formula; space group; case; functional; calculated electronic band gap [eV]; experiment
Al₂NaKPo₃Te; C2, no. 5; -; PBEsol+SOC; 0.8; -
zinc-blende indium(III) phosphide; -; -2.25% isotropic strain within the (110) plane; CAM-B3LYP; 3.8; unstrained InP (zincblende, F-43m): band gap = 1.29 eV (300 K)
dhcp palladium; -; +0.8% uniaxial strain parallel to [112̄0]; r2SCAN; 0.0; unstrained Pd (Fm-3m): band gap = 0 eV (a metal, no gap)
In₂CuAgTe₄; I4̄, no. 82; -; HSE06; 0.9; -
lithia; Fm3̄m, no. 225; +2.4% isotropic strain within the (110) plane; PBEsol; 4.7; unstrained Li2O (Fm-3m): band gap = 8.0 eV (single crystal)
Ga₄InCd; I4̄m2, no. 119; -; r2SCAN; 0.0; -
SbO₂At; Cmcm, no. 63; -; HLE17; 0.0; -
Au₂N₂C₂SO; Pm, no. 6; +2% isotropic strain within the (001) plane; rVV10; 1.6; -
Ir₂VTaO₈; Immm, no. 71; +1% biaxial strain in (001), no Poisson relaxation; HISS; 0.0; -
Ta3Rh5; Cmmm; +0.8% biaxial strain in the (001) plane; HSE06; 0.0; -
Al₃Ru₂Ni; P3̄m1, no. 164; -; HSE06; 0.0; -
HfCaN₂; I4̄2d, no. 122; -; HSE06; 3.5; -